DFT results

## IrLiSe2 (R-3m), -3% biaxial strain in the (11-20) plane
DFT-PBEsol results
lowest optical-branch frequency at the BZ center (negative for an imaginary mode): 115.7 cm-1

## HfMg2O4 (C2/m), -2.25% biaxial strain in the (100) plane, other dimensions held
DFT-PBEsol results
lowest optical-branch frequency at the BZ center (negative for an imaginary mode): 151.6 cm-1
average high-frequency dielectric constant: 3.449
static refractive index n(0) averaged over directions: 1.857

## Al4As3GaP2 (I-4m2), +1.5% uniaxial strain along [110], other dimensions held
DFT-PBEsol results
lowest optical-branch frequency at the BZ center (negative for an imaginary mode): 72.11 cm-1
average high-frequency dielectric constant: 9.613
static refractive index n(0) averaged over directions: 3.100

## InNiPdSc (F-43m)
optPBE-vdW results
lowest optical-branch frequency at the BZ center (negative for an imaginary mode): 98.66 cm-1

## Al3CoRu2 (Cmmm)
DFT (r2SCAN) results
lowest optical-branch frequency at the BZ center (negative for an imaginary mode): 122.3 cm-1

## manganese aluminum boride MAB phase (Cmmm), +1% uniaxial strain along [100]
DFT-PBEsol results
lowest optical-branch frequency at the BZ center (negative for an imaginary mode): 224.2 cm-1

## PtRh (P4/nmm)
HSE12 results
lowest optical-branch frequency at the BZ center (negative for an imaginary mode): 88.13 cm-1

## AuHf2Ru (Fm-3m), on the lattice of Hf2RuCu
DFT (r2SCAN) results
lowest optical-branch frequency at the BZ center (negative for an imaginary mode): 90.99 cm-1